First-principles data

| formula | symmetry | case | theory | remark | result |
|---|---|---|---|---|---|
| Y + Te system (two neutral atoms in free space) | - | lowest electronic state found, classical scattering, repulsive part of the potential, Te projectile on a stationary Y target, lab-frame energy | scalar-relativistic r²SCAN | not checked against measurements | nuclear stopping cross section (at 244 eV) 669 eV Å²; nuclear stopping cross section (at 731 eV) 1230 eV Å²; nuclear stopping cross section (at 2435 eV) 2220 eV Å²; nuclear stopping cross section (at 7306 eV) 3550 eV Å² |
| Ru(0001), with a full layer of H in fcc hollows | - | surface Ru atom (bonded to 2 H and 9 Ru, and to O of the adsorbate; level with the adsorbate-free surface's top heavy atom; one of 3 alike) beside reacted CF3COOH (turned into C2H2F3O2 (with H from the slab, on Ru)), coverage 0.99 per nm² | r²SCAN+rVV10 | other products may be lower | shortest bond length Ru-H 1.88 Å; longest bond length Ru-H 1.90 Å; shortest bond length Ru-Ru 2.61 Å; longest bond length Ru-Ru 2.74 Å; bond length Ru-O (to the adsorbate) 2.19 Å |
| a-InGaZnO₄ (low density, 5.24 g/cc) | - | Zn atom (bonded to 3 O and 1 H; to 4 O without the defect; 1.91 Å from the defect) at an O vacancy holding two H (charge 0; as two H on metals; the missing O was bonded to 2 Ga and 1 Zn; nearest metals Ga at 1.9 Å, Zn at 2.1 Å, Ga at 2.2 Å, In at 3.4 Å and Ga at 3.7 Å) | HSE06 on r²SCAN geometries | such values missed their lab check; a learned potential made the glass | quadrupole coupling C_Q of ⁶⁷Zn 35.2 MHz |
| Al(acetylacetonate)Cl₂/RhAl(110) (Al/Rh-terminated) | - | acac: acetylacetonate | detailed balance with unit sticking on r²SCAN+rVV10//rev-vdW-DF2 | the same calculation in rev-vdW-DF2 missed its lab check on binding energies | log10 of the desorption rate constant in s⁻¹ (200 °C) -0.2; log10 of the desorption rate constant in s⁻¹ (300 °C) 3.4; log10 of the desorption rate constant in s⁻¹ (400 °C) 5.9 |
| tetragonal (P42/nmc) Hf0.5Zr0.5O2 with Gd on 6.25% of the cation sites, Ce on 3.12% of the cation sites and compensating vacancies on 1.56% of the O sites | - | stress-free, one quasi-random Zr15Hf14Gd2CeO63 cell | DFT (PBEsol) | not checked against measurements | shortest edge of the pseudocubic cell 5.094 Å; middle edge of the pseudocubic cell 5.112 Å; longest edge of the pseudocubic cell 5.158 Å |
| wurtzite GaN | - | B on the Ga site complexed with a vacancy on the Ga sublattice, charge -1, spin 1, about C1 symmetry, nucleus: Ga with 4 N at 1.92 to 1.96 Å, 5.26 Å from the atom with the most spin | PBEsol on HSE06 geometries | - | quadrupole coupling eQVzz/h of ⁶⁹Ga 11.5 MHz; net spin on the atom (in its Voronoi cell) -0.002 electrons |
| bare TiN(100) surface | - | reaction [C6H5N]H* + MoF6 → [C6H5N]MoF5* + HF at a full inhibitor layer of aniline (bound by aniline → C6H6N* + ½ H2; 4.5 per nm²), supercell area 1.78 nm², p_gas = 10 Pa | transition-state theory on r²SCAN+rVV10 | not checked against measurements; from a constrained structure, not a true saddle; the adsorbed precursor is ionized, so this holds only at about one per cell; the top may be a constrained point on the way into the layer; with estimated vibrations | log10 of the net rate per site in s⁻¹, ignoring competing reactions (250 °C) -6.0; log10 of the net rate per site in s⁻¹, ignoring competing reactions (400 °C) -4.5; log10 of the net rate per site in s⁻¹, ignoring competing reactions (550 °C) -3.5 |
| rearranged form of bare monoclinic HfO2(001) | - | recoil ejection of Hf from the surface, single recoil event of 15.09 eV, Hf knocked outward at 0° to the surface normal, starting 0.92 Å below the highest atom, 5 Hf-O bonds to the substrate, 1.06 nm² supercell at 0 K | r²SCAN molecular dynamics | may be off, as the trajectory didn't conserve energy well | gain in potential energy (at 136.87 fs) 10.80 eV; gain in potential energy (at 174.1 fs) 11.41 eV; gain in potential energy (at 217.67 fs) 11.63 eV |
| one Fe atom on free-standing monolayer 1H-MoTe2 with one Te vacancy in the upper face | - | - | RPBE on r²SCAN+rVV10 geometries | not checked against measurements; assumes that the spin changes freely | barrier to pass through the sheet from where it lands (from above) 2.74 eV; barrier to pass through the sheet from where it lands (from below) 0.05 eV |
| Cu2O(100) with 5.6 bridging OH per nm² (a model of copper's native oxide) | - | reaction Hf(NMe2)4 → Hf(NMe2)3* + NMe2* (Hf(NMe2)4 = tetrakis(dimethylamido)hafnium) at a full inhibitor layer of acetic acid (bound by AcOH + OH* → C2H3O2* + H2O; 5.6 per nm²), 1.43 nm² cell, gas at 10 Pa | transition-state theory on HSE06-D3(BJ)//r²SCAN+rVV10 | not checked against measurements; a surface atom is drawn up, over an unknown barrier; from a constrained structure, not a true saddle; in the adsorbed product the ligand only bridges to the surface; its electronic state is in doubt; the product can fall back, so it assumes a further step that takes 1 s; with estimated vibrations | log10 of the net rate per site in s⁻¹, ignoring competing reactions (150 °C) -49.1; log10 of the net rate per site in s⁻¹, ignoring competing reactions (250 °C) -43.5; log10 of the net rate per site in s⁻¹, ignoring competing reactions (350 °C) -39.6 |
| alpha-Al₂O₃ | - | C on the O site complexed with a H interstitial, charge +3, C1 symmetry, local vibrational mode: the 3rd highest of 4, a bend or wag of H across its bond to C | r2SCAN meta-GGA | - | harmonic wavenumber 1268 cm-1 |
| hydroxylated bixbyite Y₂O₃(111) (3.1 bridging OH per nm²) with adsorbed SiHCl₃ | - | undissociated, 0.52 molecules/nm² | rev-vdW-DF2//r²SCAN+rVV10 | not checked against measurements; at best metastable, as a reacted form is lower in r2SCAN+rVV10 | adsorption energy (negative if bound) -1.88 eV |
| Mo(110)-(2×1)-O (θ = 1/2, 3-fold hollow sites) | - | C atom (in C2H6N; bonded to 3 H and N; C-N 1.47 Å) of reacted Ta(NMe2)5 (split into C8H24N4Ta (on Mo and O) and C2H6N (on Mo)), 0.89 nm⁻² coverage | r²SCAN on r²SCAN+rVV10 geometries | other products may be lower | Bader charge of C (ground state) 0.35 e; Bader charge of C (with the core hole, counting its charge) -0.77 e; adsorbate's gain of Bader electrons with the core hole (which overstates the charge transfer) 0.54 |
| zinc-blende InP | - | Pd on the In site | r²SCAN+rVV10 | the spin is unsure | unpaired electrons (charge 0) 1; unpaired electrons (charge -2) 1; local moment on the Pd atom (charge 0, in its PAW sphere) 0.32 μB; local moment on the Pd atom (charge -2, in its PAW sphere) 0.34 μB |
| AlF* + H* → Al* + HF* on the Al-terminated Al₃Ti(110) surface | - | - | harmonic transition-state theory on RPBE//rev-vdW-DF2 | a lower path, on which other bonds change too, may exist | log10 of the forward rate constant in s⁻¹ (200 °C, per site at unit coverages) -7.7; log10 of the forward rate constant in s⁻¹ (300 °C, per site at unit coverages) -4.1; log10 of the forward rate constant in s⁻¹ (400 °C, per site at unit coverages) -1.5; log10 of the backward rate constant in s⁻¹ (300 °C, per site at unit coverages) 7.6 |
| bare Si(100), with buckled dimers (p(2×2)) | - | Si atom (bonded to F and 3 C) of intact adsorbed SiMe3F, coverage 0.85 per nm² | r²SCAN ΔSCF on r²SCAN+rVV10 geometries | its lab check passed, but had no case like this; at best metastable, as a reacted form is lower; less sure, as electrons probably drifted into a level that the hole pulls down | core-level Si 2p3/2 binding energy (from the vacuum level of the adsorbate-free surface, calibrated to one measured line) 107.33 eV; core-level Si 2p3/2 binding-energy shift (relative to the substrate's own line) 3.09 eV; final-state (screening) part of the Si 2p3/2 shift (relative to the substrate's own line) 1.91 eV |
| Ta6 cluster adsorbed on monolayer MoS₂ | - | lowest-energy structure found, unreacted with the surface | DFT (PBEsol) | the same calculation in r2SCAN+rVV10 missed its lab check; rests on an intact structure that is metastable against reacting with the surface | binding energy per atom against isolated adatoms (positive if bound) 2.83 eV; energy to detach one atom as an isolated adatom 4.07 eV; energy per atom relative to the bulk metal 2.43 eV; binding energy per atom against free atoms (positive if bound) 6.50 eV; energy to split into adsorbed clusters of 3 and 3 atoms 4.07 eV |
| rutile SnO₂ | #136 | N interstitial, at the chemical-potential limit giving the lowest formation energy, Δμ(N) = -1.03 eV (elemental reference) | r²SCAN with HSE06 band edges | a lower state may be missing; an unsure finite-size correction; not checked against measurements | formation energy with Fermi level at valence band top (charge +3) 2.04 eV |
| conversion of adsorbed RhCl(PF₃)₂ and adsorbed silicon into adsorbed Rh(PF₃)₂ and adsorbed SiCl on Rh(111) | - | - | harmonic transition-state theory on rev-vdW-DF2 | this method missed its lab check on barriers; the saddle is only one stage's, and another may be higher; DFT didn't follow the whole path | log10 of the forward rate constant in s⁻¹ (200 °C, per site at unit coverages) 9.9; log10 of the forward rate constant in s⁻¹ (300 °C, per site at unit coverages) 10.4; log10 of the forward rate constant in s⁻¹ (400 °C, per site at unit coverages) 10.7; log10 of the backward rate constant in s⁻¹ (300 °C, per site at unit coverages) 8.6 |
| hydrogenated amorphous SiCN with 39 atomic percent hydrogen (simulated as Si₃₆N₂₂C₂₈H₅₄) | - | reaction Si-C + H2S → Si-SH + H-C of one molecule with one Si-C bond, at the saddle point for one representative bond, initial d(Si–C) = 1.84 Å, attacked Si bound to 2 N + 2 C, leaving C to 2 H + 2 Si, initial angles to the bond at C = 106°, 113°, 114° | r²SCAN+rVV10 | the glass is a bond-switching model | imaginary wavenumber with the rest of the glass held still 273 cm-1; distance from the attacked Si to the leaving C 2.18 Å; distance from the attacked Si to the molecule's S 2.79 Å; distance from the molecule's S to the transferred H 1.94 Å; distance from the leaving C to the transferred H 1.22 Å |
| CF₃C(O)CC(CF₃)O* → CF₂C(O)CC(CF₃)O* + F* on the Al-terminated θ-CuAl₂(001) surface | - | - | harmonic transition-state theory on RPBE//rev-vdW-DF2 | - | log10 of the forward rate constant in s⁻¹ (200 °C) 11.1; log10 of the forward rate constant in s⁻¹ (300 °C) 11.3; log10 of the forward rate constant in s⁻¹ (400 °C) 11.4; log10 of the backward rate constant in s⁻¹ (300 °C, per site at unit coverages) -2.4 |
| Si₂N₂O | #36 | F on the O site, lowest formation energy configuration for each q | r2SCAN meta-GGA | not checked against measurements | relaxation volume (charge +1, Fermi level at the valence band top) -1.3 Å³; relaxation volume (charge +1, Fermi level at the conduction band bottom) 9.3 Å³; slope of the formation energy with tensile biaxial strain in the (001) plane (charge +1, Fermi level at the valence band top) 38 meV/%; slope of the formation energy with tensile strain under uniaxial stress along [100] (charge +1, Fermi level at the valence band top) 51 meV/% |
| Pca2₁ HfO₂ with Sc on 6.25% and Nb on 6.25% of the cation sites | - | fully relaxed (zero stress), one Hf₂₈Sc₂Nb₂O₆₄ SQS realization, single ferroelectric domain, Voigt axes 1 ∥ long lattice vector and 3 ∥ P counted from fluorite | r²SCAN+rVV10 | not checked against measurements | piezoelectric constant e33 -1.39 C/m²; piezoelectric constant e31 -1.75 C/m²; piezoelectric constant e32 -1.52 C/m²; piezoelectric constant e15 -0.27 C/m²; piezoelectric constant e24 0.67 C/m² |
| addition of H⁺ and C₂F₃O₂⁻ to [Hf(OH)₄(H₂O)₂](aq) with loss of H₂O to produce [Hf(C₂F₃O₂)(OH)₃(H₂O)₂](aq) | - | ligand, in any protonation state: trifluoroacetate | ωB97M-V/SMD//B3LYP-D4 with no outer waters and a literature proton hydration energy | not checked against measurements, and ωB97M-V/SMD's mean absolute error on binding constants is 8.1 log units | log10 of the equilibrium constant at 25 °C 6.3; standard Gibbs energy of reaction at 25 °C -35.7 kJ/mol |
| hydrogen-passivated Si₀.₅Ge₀.₅(100)-(2×1) surface with a single H on every dimer atom | - | reaction Ge-H* + SiH2Cl2 → Ge-Cl* + SiH3Cl, supercell area 1.22 nm², p_gas = 10 Pa | transition-state theory on ωB97M-V//r²SCAN+rVV10 | r2SCAN+rVV10 missed its lab check on sticking probabilities; one random arrangement of the alloy | log10 of the net rate per site in s⁻¹, ignoring competing reactions (150 °C) -13.9; log10 of the net rate per site in s⁻¹, ignoring competing reactions (250 °C) -11.1; log10 of the net rate per site in s⁻¹, ignoring competing reactions (350 °C) -9.2; log10 of the net rate per site in s⁻¹, ignoring competing reactions (450 °C) -7.8 |
| Ruddlesden-Popper Ba3Zr2O7 | - | stress-free, space group Cmcm, the ideal Ruddlesden-Popper cell's axes a ≤ b | DFT-LDA | the same calculation in r2SCAN+rVV10 missed its lab check; functionals give different space groups | soft-mode frequency along a 99 cm-1; soft-mode frequency along b 99 cm-1; soft-mode frequency along c 145 cm-1; soft-mode share of the ionic permittivity along a 0.40; soft-mode share of the ionic permittivity along b 0.40; soft-mode share of the ionic permittivity along c 0.40 |
| beta-Si₃N₄ | - | C on the Si site complexed with O on the N site, net charge 0, electron spin 1/2, host N site with 3 bonds to Si averaging 1.73 Å, symmetry close to Cs | r²SCAN on HSE06 geometries | - | net spin on all the C atoms 0.65 electrons; net spin on all the N atoms 0.23 electrons; net spin on all the O atoms 0.00 electrons; net spin on all the Si atoms 0.12 electrons |
| adsorbed PF splitting into F* and P* on Si-terminated MnP-type RhSi(011) (cell axes ordered b < a < c) | - | - | harmonic transition-state theory on RPBE//rev-vdW-DF2 | - | log10 of the forward rate constant in s⁻¹ (200 °C) 7.5; log10 of the forward rate constant in s⁻¹ (300 °C) 8.4; log10 of the forward rate constant in s⁻¹ (400 °C) 9.0; log10 of the backward rate constant in s⁻¹ (300 °C, per site at unit coverages) -2.5 |
| amorphous In-Ga-Zn-O (In:Ga:Zn = 1:1:4) | - | O atom (bonded to 1 Ga and 3 Zn; 3.70 Å from the defect) at interstitial H (charge -1; as a hydroxyl; nearest metals Ga at 2.4 Å, Zn at 2.5 Å, Zn at 2.6 Å, Ga at 2.8 Å and Ga at 3.0 Å) | HSE06 on r²SCAN geometries | such values missed their lab check; a learned potential made the glass; it may ionize in a larger cell; metals trap two of the electrons, and in HSE06 such forms are almost never as stable as charge +1 | quadrupole coupling C_Q of ¹⁷O -2.99 MHz |
| amorphous In-Ga-Zn oxide (In:Ga:Zn = 5:1:3) | - | In atom (with a share of the trapped electrons; neighbours O at 2.09, 2.11 and 2.19 Å; nearest metal In at 2.81 Å; 3.85 Å from the defect) at interstitial H (charge -1; as a hydroxyl; nearest metals Zn at 2.4 Å, Ga at 2.5 Å, In at 2.6 Å, In at 2.7 Å and In at 2.8 Å) | r2SCAN meta-GGA | such values missed their lab check, which had only other elements; a learned potential made the glass; metals trap two of the electrons, and in HSE06 such forms are almost never as stable as charge +1 | quadrupole coupling C_Q of ¹¹⁵In -295 MHz; field-gradient asymmetry η 0.64 |
| α-cristobalite SiO2(101) with 4.9 single silanols per nm² | - | W atom (in C10H24N3W; bonded to 3 N, and to O of the surface) of the adsorbed product of the step O-H* + W(NtBu)2(NMe2)2 → O-W(NtBu)2(NMe2)* + HNMe2, coverage 0.61 per nm² | r²SCAN ΔSCF on r²SCAN+rVV10 geometries | its lab check passed, but had no case like this; its calibration, in a metal, may not carry over; the product may have lower forms; less sure for a transition metal in a compound | core-level W 4f7/2 binding energy (from the vacuum level of the adsorbate-free surface, calibrated to one measured line) 39.04 eV |
| RuSi (ruthenium silicide) | #221 | random distribution of ruthenium vacancies, 11.8 defects per 100 lattice sites, i.e. 24% of the Ru sublattice, static lattice, directionally averaged | r²SCAN + Kubo-Greenwood on PBEsol geometries | not checked against measurements | residual resistivity 109 μΩ cm; residual resistivity per defect concentration 9.2 μΩ cm per % of sites |